{"compound": "SnSc2GeO7", "space_group": "No. 8", "method": "DFT-PBEsol", "remark": "doubtful: the cell and its end members may not have kept one structure", "mixing enthalpy with respect to C2/m Sc2Ge2O7 and C2/m Sc2Sn2O7 [meV per atom]": -2.587}